At the DFT (r2SCAN) level, LaY12In3 in P4/mmm shows a ΔEf of -0.22 eV per atom.
According to r2SCAN+rVV10, monoclinic UNaCl6 in C2/m, no. 12 has a ΔEf of -2.05 eV per atom.
At the DFT (r2SCAN) level, SrLa4Pt4 in I4/m shows a ΔEf of -1.10 eV per atom.
At the DFT (r2SCAN) level, monoclinic Na4O2F5 in C2/m, no. 12 shows a ΔEf of -2.11 eV per atom.
At the DFT (r2SCAN) level, tetragonal AlGaRh2Fe2Ti2 in P-4m2, no. 115 shows a ΔEf of -0.66 eV per atom.
According to DFT (r2SCAN), Ca2AgAl in P4/mmm has a ΔEf of -0.23 eV per atom.
According to r2SCAN+rVV10, monoclinic Pt(NH3)2(OH)Cl·H2O in P21/c, no. 14 has a ΔEf of -0.68 eV per atom.
According to r2SCAN+rVV10, monoclinic RbGeH2 in C2, no. 5 has a ΔEf of -0.19 eV per atom.